{"formula": "TaMo2GaB4", "sg": "Pmmm, #47", "xc": "DFT (r2SCAN)", "mass per unit volume [g cm⁻³]": 9.77, "formation energy ΔE_cp relative to the most competing phases [meV/atom]": 59, "crystal binding energy relative to isolated atoms [eV/atom]": 6.34, "DOS(E_F) [per eV per atom]": 0.27}
{"formula": "CuMn3O4", "sg": "C2/m, #12", "xc": "r2SCAN+U", "mass per unit volume [g cm⁻³]": 4.84, "formation energy ΔE_cp relative to the most competing phases [meV/atom]": 102}
{"formula": "Ba3CS", "sg": "Pnma, #62", "xc": "DFT (r2SCAN)", "mass per unit volume [g cm⁻³]": 4.69, "formation energy ΔE_cp relative to the most competing phases [meV/atom]": 454, "crystal binding energy relative to isolated atoms [eV/atom]": 3.90, "DOS(E_F) [per eV per atom]": 0.32}
{"formula": "La2Pu3", "sg": "I4/mmm, #139", "xc": "r2SCAN+rVV10", "mass per unit volume [g cm⁻³]": 12.13, "formation energy ΔE_cp relative to the most competing phases [meV/atom]": 22, "crystal binding energy relative to isolated atoms [eV/atom]": 3.89, "DOS(E_F) [per eV per atom]": 1.64}
{"formula": "Pt3Zn5Sn2", "sg": "P6_3mc, #186", "xc": "DFT (r2SCAN)", "mass per unit volume [g cm⁻³]": 11.12, "formation energy ΔE_cp relative to the most competing phases [meV/atom]": 102, "crystal binding energy relative to isolated atoms [eV/atom]": 3.47, "DOS(E_F) [per eV per atom]": 0.25}
{"formula": "MgAuAl2", "sg": "Cmcm", "xc": "DFT (r2SCAN)", "mass per unit volume [g cm⁻³]": 6.37, "crystal binding energy relative to isolated atoms [eV/atom]": 3.48, "DOS(E_F) [per eV per atom]": 0.309}
{"formula": "YRuVO6", "sg": "P2_1/c, #14", "xc": "DFT (r2SCAN)", "mass per unit volume [g cm⁻³]": 5.55, "formation energy ΔE_cp relative to the most competing phases [meV/atom]": 128, "crystal binding energy relative to isolated atoms [eV/atom]": 6.04}
{"formula": "Rh2ZrS5", "sg": "P-1, #2", "xc": "r2SCAN+rVV10", "mass per unit volume [g cm⁻³]": 5.13, "formation energy ΔE_cp relative to the most competing phases [meV/atom]": 36, "crystal binding energy relative to isolated atoms [eV/atom]": 5.17}
{"formula": "AlHfVO6", "sg": "Pc, #7", "xc": "DFT (r2SCAN)", "mass per unit volume [g cm⁻³]": 6.55, "formation energy ΔE_cp relative to the most competing phases [meV/atom]": 59, "crystal binding energy relative to isolated atoms [eV/atom]": 6.63}
{"formula": "Ti5As2", "sg": "Cmmm, #65", "xc": "r2SCAN+rVV10", "mass per unit volume [g cm⁻³]": 5.75, "formation energy ΔE_cp relative to the most competing phases [meV/atom]": 39, "crystal binding energy relative to isolated atoms [eV/atom]": 5.19, "DOS(E_F) [per eV per atom]": 0.62}
{"formula": "GaS2", "sg": "P21/c", "xc": "r2SCAN+rVV10", "mass per unit volume [g cm⁻³]": 3.17, "formation energy ΔE_cp relative to the most competing phases [meV/atom]": 47, "crystal binding energy relative to isolated atoms [eV/atom]": 3.69}
{"formula": "Hf2Se3", "sg": "Fddd", "xc": "DFT (r2SCAN)", "mass per unit volume [g cm⁻³]": 8.78, "formation energy ΔE_cp relative to the most competing phases [meV/atom]": 40, "crystal binding energy relative to isolated atoms [eV/atom]": 5.49, "DOS(E_F) [per eV per atom]": 0.40}